Simulation summary

PBEsol run on ordered Mg0.25Hg0.25Zn0.5S (I-42m) finished: total (electronic + ionic) dielectric constant = 10.2
SevenNet-l3i5 (machine-learned potential) run on Ti4C2GeZn (P-6m2) finished: ΔHf = -0.77 eV per atom
PET-OMat-S (machine-learned potential) run on HgZnSSe (P63mc) finished: wavenumber of the lowest-lying optical phonon at the Brillouin zone centre (negative if imaginary) = 24.87 cm^-1
PBEsol run on SrCu2Zn (R-3m) finished: B0 = 57 GPa